Computed values

Within r2SCAN, the Σ7 (321)[-111] symmetric tilt grain boundary in fcc Ir is found to have a nearest-neighbour Ir–Ir spacing (minimum) of 2.52 Å.